Computed values

crystal	symmetry	method	lowest optical phonon at Γ (negative if imaginary) by HSE06 [cm⁻¹]	highest phonon at Γ without the LO shift by HSE06 [cm⁻¹]	lowest phonon among the waves that double the cell (negative if imaginary) by HSE06 [cm⁻¹]	most imaginary phonon (negative, or 0 if there is none) by HSE06 [cm⁻¹]	top of the phonon spectrum by HSE06 [cm⁻¹]	mean phonon frequency by HSE06 [cm⁻¹]
pyrochlore Lu2O7V2	-	harmonic phonons in HSE06 (with PBEsol+U's Born charges)	29	790	29	0	814	338
AlF6H2Li5	P4_332	harmonic phonons in HSE06 (as a correction to r2SCAN's)	98	1168	71	0	1203	428